Simulation summary

Cr$_5$S$_4$ (space group I4/m), keeping the V$_5$S$_4$ lattice by PET-OMat-S (machine-learned potential) -> lowest optical phonon at the zone centre (negative if imaginary) 127.6 cm⁻¹
Y3As2 (space group R-3m) by DFT (r2SCAN) -> lowest optical phonon at the zone centre (negative if imaginary) 77.50 cm⁻¹
AgCoNi$_2$ (space group R$\bar{3}$m) by DFT (PBEsol) -> lowest optical phonon at the zone centre (negative if imaginary) 71.86 cm⁻¹
Ga$_4$InP$_3$Sb$_2$ (space group R3m) by DFT (r2SCAN) (remark: doubtful) -> lowest optical phonon at the zone centre (negative if imaginary) 39.33 cm⁻¹
CuPtZr$_4$ (space group Cmmm) by DFT (PBEsol) -> lowest optical phonon at the zone centre (negative if imaginary) 48.48 cm⁻¹
AgPbS$_2$SeY (space group Cmcm), keeping the BaYAgS$_2$Se lattice by hybrid DFT (HSE06) -> lowest optical phonon at the zone centre (negative if imaginary) -62.67 cm⁻¹
Cs4TlI4Cl (space group I4), +1.6% uniaxial strain along [100] by hybrid DFT (HSE06) -> lowest optical phonon at the zone centre (negative if imaginary) 25.59 cm⁻¹
Ca2Au2AsP (space group P3m1), +1.8% shear strain between [0001] and [11-20] by SG4 -> lowest optical phonon at the zone centre (negative if imaginary) 24.55 cm⁻¹
NiSi$_2$Y$_2$Zn (space group Pmm2), P = 5 GPa by PET-OMat-S (machine-learned potential) (remark: doubtful: it relaxed to a cell whose proportions differ from the given one's by over 8%) -> lowest optical phonon at the zone centre (negative if imaginary) 124.5 cm⁻¹
zinc-blende SiGe (space group F-43m), +3.6% shear strain between [001] and [110] by GFN1-xTB (tight binding) -> lowest optical phonon at the zone centre (negative if imaginary) 323.1 cm⁻¹
SeTe$_2$ (space group R3m), P = 1 GPa by r2SCAN+D3(BJ) -> lowest optical phonon at the zone centre (negative if imaginary) 83.54 cm⁻¹, mean lattice thermal conductivity at 300 K 2.418 W/(m K), lattice thermal conductivity across the c axis at 300 K 3.006 W/(m K), lattice thermal conductivity along the c axis at 300 K 1.242 W/(m K), mean lattice thermal conductivity at 300 K with a single isotope of each element 2.433 W/(m K)
LuBrI2 (space group P21/m) by DFT (PBEsol) -> lowest optical phonon at the zone centre (negative if imaginary) 25.59 cm⁻¹, mean electronic relative permittivity 4.495, long-wavelength refractive index (mean over directions) 2.120
Cl$_4$Cs$_2$I$_2$Te (space group I4/mmm), P = 1.5 GPa by DFT (r2SCAN) -> lowest optical phonon at the zone centre (negative if imaginary) 24.37 cm⁻¹, mean electronic relative permittivity 4.364, long-wavelength refractive index (mean over directions) 2.089, birefringence (extraordinary less ordinary index) 0.385
BaCuLaSe$_4$ (space group I4mm) by MACE-MPA-0 (machine-learned potential) -> lowest optical phonon at the zone centre (negative if imaginary) 53.26 cm⁻¹
T′-La2CuO4 (space group I4/mmm), -2.25% biaxial strain in the (100) plane by CHGNet 0.3.0 (machine-learned potential) -> lowest optical phonon at the zone centre (negative if imaginary) 88.72 cm⁻¹
Ta10NbV (space group C2/m) by DFT (r2SCAN) -> lowest optical phonon at the zone centre (negative if imaginary) 78.89 cm⁻¹